wurtzite silicon carbide, under uniaxial strain of +2.4% in the [0001] direction by GW (G₀W₀@PBE) -> computed smallest direct gap 5.134 eV [measured: unstrained SiC (cubic, F-43m): smallest direct gap 6.0 eV (300 K)]
YScN2 [P3m1] by HSE06 -> computed band gap 2.22 eV